ilmenite ferrous titanate by GGA-PBEsol => spin moment of iron 3.33 Bohr magnetons; vs experiment: ordered moment 4 μB (ilmenite, for Fe)